Calculated properties

Compound; System; Theory; Remark; Result
Ta(NMe2)5 adsorbed on amorphous Si3N4 with 4.3 NH2 and 4.3 NH per nm²; coverage 0.86 per nm², intact; HSE06-D3//r2SCAN+rVV10; "not checked against measurements; one small patch, and a learned potential made the glass; the surface is metastable, as it has a lower form"; electronic adsorption energy ΔE_ads, exothermic negative -1.15 eV
fluorine at the Σ9 (114)[11̄0] symmetric tilt grain boundary in fcc iridium; most stable site, one solute atom per 1.25 nm²; DFT-r2SCAN; -; "minimum F-Ir distance from the solute 2.06 Å; Bader partial charge of the F impurity atom -0.65 e; V_Vor(F solute) 16.2 Å^3"
amorphous indium gallium zinc oxide with an atomic ratio of In:Ga:Zn = 5:1:6; In atom (bonded to 6 O at 2.12 to 2.26 Å), defect-free, quenched sample 2; HSE06 on r2SCAN geometries; "such values missed their lab check, which had only other elements; a learned potential made the glass"; ¹¹⁵In quadrupole coupling C_Q (eQV_zz/h) -117 MHz
nitrogen substituting for oxygen in amorphous indium gallium zinc oxide (In:Ga:Zn = 1:2:1); at an O site originally bonded to Ga at 1.84 Å, Ga at 1.87 Å, Zn at 2.33 Å; DFT-HSE06; "a learned potential made the glass; not checked against measurements, and a related check on crystals missed; one site in one model"; (+1/−1) level relative to the valence band maximum 1.87 eV
aqueous ligand substitution [ScF₅(H₂O)]²⁻ + F⁻ → [ScF₆]³⁻ + H₂O; -; PBE0-D3(BJ)/SMD//B3LYP-D4 with 12 explicit outer waters; "the same calculation in ωB97M-V/SMD missed its lab check; the method's mean absolute error on like measurements is 2.2 log units"; lg K for complex formation at 25 °C -3.4
electron-impact cracking of CuCl(NH₃) gas to Cu(NH₃)⁺ + Cl + 2e⁻; -; ωB97M-V//ωB97X-D3(BJ); not checked against measurements; thermochemical reaction threshold ΔE(0 K) 10.69 eV
an interstitial N2 molecule in amorphous In-Ga oxide (In:Ga = 2:1); at a site beside a void where it rests at charge 0 as an N2 molecule, with N bonded to no metal, and N bonded to no metal, Fermi level at the conduction band minimum, against N2 gas; DFT-HSE06; "a learned potential made the glass; not checked against measurements; without dispersion; one site in one model"; E^f (q = 0) 1.26 eV
oxygen monovacancy in the near-interface region of HfO₂/SiO₂ on (001) Si₀.₇₅Ge₀.₂₅ under Si-matched in-plane strain; 0.3 Å into the Si0.75Ge0.25 from interface 1, the upper (001) face of Si0.75Ge0.25 against SiO2, total charge 0, reaction: among the atoms of Si-Si + HCl, a step that breaks Si-Si and O-H and forms Si-H and Si-H; r2SCAN+rVV10; "one path at one site in one model; not checked against measurements"; relative energy of the initial state (zero: separated neutral site and HCl gas molecule) -1.33 eV
[Zn(C₂H₃O₃)(H₂O)₄]+ (solvent: water); "octahedral, singlet, ligand bound by 1 alcohol OH and 1 carboxyl O, protonated at coordinated alcohol O; ligand, in any protonation state: glycolate"; ωB97M-V/SMD//B3LYP-D4 with no outer waters; -; "highest occupied MO energy -10.190 eV; lowest unoccupied molecular orbital (LUMO) energy (state may be diffuse) 0.381 eV; solvation free energy (continuum model) -457.1 kJ mol⁻¹; total dipole moment (COM origin) 21.26 D"
amorphous indium gallium zinc oxide with an atomic ratio of In:Ga:Zn = 1:4:1; "O atom (neighbours Ga at 1.87 Å (which has 4 O), Ga at 1.87 Å (3 O), Ga at 2.13 Å (5 O), In at 2.56 Å (6 O); 2.9 Å from the defect) at an O vacancy (charge +1; the missing O was bonded to 3 Ga and 1 Zn; nearest metals Ga at 1.7 Å, Ga at 2.0 Å, Ga at 2.4 Å, Zn at 2.6 Å and Ga at 3.6 Å)"; HSE06 on r2SCAN geometries; "a learned potential made the glass; this form is never the stable one in HSE06"; "atomic s spin population ρ_s in the PAW sphere 0.004 electrons; spin-up minus spin-down p occupancy of the atom's PAW sphere 0.051 electrons"
gaseous GeCl3(OEt); name: trichloro(ethoxy)germane; PBE0-D3(BJ)//ωB97X-D3(BJ); not checked against measurements; "IE_v 10.68 eV; VEA 0.24 eV; electron affinity E(optimized neutral) − E(optimized anion) 1.65 eV; vertical detachment energy of the anion 3.30 eV"
adsorbed SiCl₂ on hydroxylated anatase-TiO₂(001), 4.7 terminal OH/nm²; coverage 0.78 per nm², intact; r2SCAN+rVV10; "the gap nearly closes, so it's sensitive to the cell and method; the real surface's reconstruction is left out; a bond of the surface opens"; "adsorption-induced deformation energy of the surface 4.80 eV; distortion energy of the adsorbate, E_dist,ads 0.08 eV; interaction energy of adsorbate and substrate frozen in their adsorbed geometries -8.24 eV; nonlocal dispersion contribution to the adsorption energy -0.29 eV; ΔZPVE upon adsorption 0.10 eV; highest harmonic wavenumber of the adsorbate 910 1/cm"
bare Ru(0001) slab; "surface Ru atom (bonded to 9 Ru, and to Al of the adsorbate; level with the adsorbate-free surface's top heavy atom) beside intact adsorbed AlCl3, coverage 0.99 per nm²"; RPBE ΔSCF on r2SCAN+rVV10 geometries; "its lab check passed, but had no case like this; at best metastable, as a reacted form is lower"; "E_B(Ru 3d5/2) (E_F = 0, calibrated to one experimental line) 279.54 eV; Ru 3d5/2 core-level shift with respect to the substrate line -0.46 eV"
O vacancy with added 2 F near the interface of SiO2 on the polar faces of 4H-SiC; 0.9 Å into the amorphous SiO2 from interface 1, the Si face, (0001), of 4H-SiC against SiO2; HISS; "one site in one model; shallow levels aren't counted"; stable charge state across the 4H-SiC band gap 0.00 e
a regular O atom near the interface of amorphous Al2O3 on β-Ga2O3(-201); 1.1 Å into the amorphous Al2O3 from interface 1, total charge +1, reaction: O-H → H on another O, sought towards the channel's middle; HISS; "one path at one site in one model; not checked against measurements"; "forward barrier height 0.06 eV; E_TS − E_FS 0.05 eV; reaction energy 0.01 eV"
gas-phase reaction cyclo[C(CH(CH3)2)CH2CH2C(CH3)CHCH] → cyclo[C(C(CH3)2)CH2CHC(CH3)CHCH] + H2; -; CCSD(T)//PBE0-D3(BJ); the same calculation in ωB97M-V missed its lab check on main-group barriers; activation enthalpy ΔH‡ at 298 K, one step 456.8 kJ mol⁻¹